DFT results

amorphous In-Ga-Zn oxide (In:Ga:Zn = 4:2:3), O atom (bonded to 2 In and 1 Zn; 2.75 Å from the defect) at an O vacancy (charge +2; the missing O was bonded to 1 Ga and 2 Zn; nearest metals Zn at 2.0 Å, Ga at 2.1 Å, Zn at 2.3 Å, In at 3.5 Å and Ga at 3.6 Å) / HSE06 on r2SCAN geometries (remark: such values missed their lab check; a learned potential made the glass) / electric quadrupole coupling constant C_Q of the O-17 nucleus 4.43 MHz
α-Ga2O3 (R-3c), interstitial Al / DFT (r2SCAN) / nearest-neighbour distance d_NN of Al (neighbour: O), charge +3 1.89 Å
wurtzite aluminum nitride (#186), Al self-interstitial (Al(i)), charge +3, atom: N with 5 Al at 1.87 to 2.15 Å, 2.1 Å from the defect / HSE06 ΔSCF on r2SCAN geometries (remark: such values missed their lab check) / N 1s core-electron binding energy shift (ΔCEBE) relative to the pristine lattice 2.32 eV
gaseous AlHFCl, name: chlorofluorohydridoaluminium / B2GP-PLYP-D3(BJ)//ωB97X-D3(BJ) / vertical ionization potential 12.24 eV / adiabatic ionization energy 11.41 eV
(111)-oriented CoSi2 with a bare surface ending in the atomic planes Si, Co, Si, surface Si atom (bonded to 3 Co, and to N of the adsorbate; 0.2 Å above the adsorbate-free surface's top heavy atom) beside intact adsorbed SiH2(NHtBu)2, at a coverage of 0.91/nm² / r2SCAN ΔSCF on r2SCAN+rVV10 geometries (remark: its lab check passed, but had no case like this; at best metastable, as a reacted form is lower) / BE(Si 2p3/2) relative to the Fermi edge with single-line experimental calibration 99.37 eV / binding energy offset of the silicon 2p3/2 photoemission peak from the substrate's own peak -0.02 eV / Si 2p3/2 initial-state shift vs. the substrate line 0.18 eV / relaxation contribution to the Si 2p3/2 chemical shift with respect to the substrate peak -0.20 eV
a-GaZnO (Ga:Zn = 2:1), Ga atom (bonded to 4 O; to 5 O without the defect; 3.67 Å from the defect) at interstitial H (charge +1; as a hydroxyl; nearest metals Ga at 2.4 Å, Ga at 2.5 Å, Zn at 2.8 Å, Zn at 2.9 Å and Zn at 3.3 Å) / LAK on r2SCAN geometries (remark: such values missed their lab check; a learned potential made the glass; includes a lasting rearrangement of the glass) / ⁷¹Ga quadrupole coupling constant (C_Q) 14.5 MHz
diffusion of the Co vacancy along the coincidence interface of B20 CoSi(001) with TiN(001), 4:9 coincidence cell, rotation angle 0°, TiN strained by -2.4% and -2.4% / DFT-PBEsol (remark: the same calculation in r2SCAN missed its lab check; an idealized interface; not relaxed in its magnetic state; the interface was relaxed in a higher electronic state) / energy change on moving the defect from bulk CoSi to the boundary (negative if energetically favourable) -0.08 eV
InGaZnO4 (amorphous, low density, 5.24 g/cm³), O atom (bonded to 1 In, 1 Ga and 1 Zn; to 2 In and 1 Ga without the defect; 2.34 Å from the defect) at an O vacancy (charge +2; the missing O was bonded to 2 Ga and 2 Zn; nearest metals Zn at 1.8 Å, Zn at 2.5 Å, Ga at 2.5 Å, Ga at 2.6 Å and Zn at 3.5 Å) / DFT (r2SCAN) (remark: not checked against measurements; a learned potential made the glass; includes a lasting rearrangement of the glass; without the cell's charged background, about 0.2 eV higher per unit of positive charge; with the core hole its sign may differ) / O 1s BE shift (initial state only) vs. mean O BE of the defect-free film 0.05 eV / O 1s binding energy shift in the initial-state approximation, relative to the same atom without the defect 0.08 eV
isolated neutral H–Ar diatomic system, minimum-energy electronic state among those found / scalar-relativistic r2SCAN / E_HOMO at R = 0.25 Å -2.53 eV / E_HOMO at R = 0.3 Å -2.48 eV / E_HOMO at R = 0.35 Å -2.45 eV / E_HOMO at R = 0.4 Å -2.45 eV / E_HOMO at R = 0.45 Å -2.46 eV / E_HOMO at R = 0.5 Å -2.46 eV
a-Si3N4 with 4.3 NH2/nm² and 4.3 NH/nm², tricarbonyl(1,3-cyclohexadiene)ruthenium adsorbed, supercell area of 1.16 nm² / ωB97M-V//r2SCAN+rVV10 (remark: not checked against measurements; one patch of a glass that a learned potential made; the slab has a lower form) / adsorption energy for molecular (undissociated) adsorption, negative if favorable -0.86 eV
HNMe2 adsorbed on amorphous SiO2 with 4.1 OH per nm², coverage 0.69 per nm², reacted: C2H8N (with H from the surface, unbound) / RPBE-D3//r2SCAN+rVV10 (remark: the same calculation in r2SCAN+rVV10 missed its lab check; one small patch, and a learned potential made the glass; the surface is metastable, as it has a lower form; other products may be lower) / reactive adsorption energy relative to the gas-phase molecule (negative = exothermic) -1.05 eV
dipolar dissociation (DD) channel e⁻ + SiH3Cl → H⁻ + [SiH2Cl]⁺ + e⁻ (gas phase) / CCSD(T)//ωB97X-D3(BJ) (remark: not checked against measurements) / thermochemical threshold E_th(0 K) 11.03 eV
the first transition state in the aqueous cleavage of the Si-Cl bond of SiCl2(OH)-Cl by water (helped by HF), 3 further explicit waters, etchant at 1 mol/L, associative path; at this point: Si-O forms and H transfer / B3LYP-D4/C-PCM / Si–Cl distance to the leaving group 2.078 Å / imaginary-mode frequency ν_i (magnitude) 141 cm^-1 / forming Si–O bond distance 2.261 Å / forming bond–leaving group bond angle 81 deg
solid phase of Co(C5H5)2, molecular crystal, P21/c symmetry, primitive-cell Z = 2, hypothetical structure with the Fe analogue as template / rev-vdW-DF2 (remark: this method missed its lab check on differences between like compounds; melting and decomposition are ignored; this method overstates metal-organics' vapor pressures, on average over tenfold; the crystal's vibrations may need more k-points; this functional's sublimation energies depend on the pseudopotentials) / log10 VP (Pa, 0 °C) -0.3 / log10 VP (Pa, 25 °C) 0.9 / log10 VP (Pa, 50 °C) 2.0 / log10 VP (Pa, 100 °C) 3.6 / sublimation temperature at 1 Torr vapor pressure 327 K
MoCl5/bixbyite-Y2O3(111) (clean surface), molecular adsorption, coverage 0.52 nm⁻² / r2SCAN+rVV10 (remark: not checked against measurements; at best metastable, as a reacted form is lower in r2SCAN+rVV10) / adsorption energy, defined as E(adsorbate/surface) − E(surface) − E(free adsorbate) -4.29 eV
gas-phase dissociative electron attachment e⁻ + Si(vinyl)F3 → Si(vinyl)F2⁻ + F / B2GP-PLYP-D3(BJ)//ωB97X-D3(BJ) (remark: not checked against measurements) / thermochemical threshold E_th(0 K) 5.28 eV
rutile TiO2 with 1 Hf for Ti in 8 formula units, (001) film at +2% biaxial strain, space group C2, the ideal rutile cell's axes a ≤ b, single domain at 0 K and fixed strain / DFT (LDA) (remark: the same calculation in r2SCAN+rVV10 missed its lab check; functionals disagree on how polar it is; the cell is polar, so this may be a frozen ferroelectric's response; undoped rutile TiO2 comes out much too soft) / mean static relative permittivity 280 / static out-of-plane permittivity 210 / ε_s along a 316 / static permittivity in the b direction 316 / c-axis static dielectric constant 210
hydroxylated m-ZrO2(-111), bridging OH coverage 4.5 nm⁻², reaction [C5H7O2]* + Ru(tmm)(CO)3 → [C5H7O2]Ru(tmm)(CO)2* + CO (Ru(tmm)(CO)3 = tricarbonyl(trimethylenemethane)ruthenium) at a full inhibitor layer of acetylacetone (enol) (bound by Hacac + OH* → C5H7O2* + H2O; 3.0 per nm²), less one molecule per cell,, 1.33 nm² slab cell, gas phase at 10 Pa / transition-state theory on r2SCAN+rVV10 (remark: not checked against measurements; from a constrained structure, not a true saddle; the reference layer relaxed to a lower form; with estimated vibrations) / base-10 logarithm of the Arrhenius A factor for reaction from the adsorbed precursor state in s⁻¹ at 250 °C 13.2 / log10 of the rate constant from the adsorbed state in s⁻¹ at 250 °C -9.6
Cl substituting for Ru at the Σ5 (310)[001] symmetric tilt grain boundary in CsCl-type RuAl, substituting for Ru 0.4 Å from the boundary plane, one solute atom per 0.84 nm² / DFT (r2SCAN) (remark: not checked against measurements) / segregation energy relative to a substitutional site in bulk RuAl (negative = favorable segregation) -0.65 eV
adsorbed H2O on hydroxylated bixbyite-type In2O3(111), 3.4 bridging OH/nm², molecular adsorption, coverage 0.56 nm⁻² / r2SCAN+rVV10 / shortest O_ads–In_surf bond distance 2.26 Å / d_min(H···O) of O-H···O hydrogen bonds, adsorbate H to acceptor 1.56 Å / largest adsorption-induced change in O-H bond length 0.059 Å
the gas-phase reaction Ge(NEt2)2 → Ge(NHEt)(NEt2) + C2H4 / ωB97M(2)//PBE0-D3(BJ) (remark: not checked against measurements) / 298 K reaction enthalpy 59.3 kJ/mol
Zr-substituted perovskite SrTiO3 (1 Zr on Ti sites per 4 formula units), (111) epilayer, in-plane strain ε_∥ = +2%, space group P1, pseudocubic a ≤ b ≤ c / r2SCAN+rVV10 (remark: not checked against measurements; for one orientation of the dopants) / a 3.979 Å / length of lattice vector b 3.983 Å / cell length c 4.010 Å / V/Z 63.49 Å³ / average bond angle at the anions bridging octahedra 166.5 deg / maximum deviation from 90° of the angles between lattice vectors 1.5 deg
Ag_4 on bare Ge(100)-p(2×2) with tilted (buckled) dimers, putative global minimum, unreacted with the surface / rev-vdW-DF2 (remark: the same calculation in r2SCAN+rVV10 missed its lab check; may include a change of the surface itself) / binding energy per atom relative to isolated adatoms (positive = bound) 0.42 eV
gas-phase protolysis Rh(cod)Cp + HCl → Rh(cod)Cl + CpH, cod: 1,5-cyclooctadiene / r2SCAN-D4//ωB97X-D3(BJ) (remark: the same calculation in ωB97M-V missed its lab check on transition metals' reaction enthalpies) / ΔH_r(T = 298 K) 73.4 kJ/mol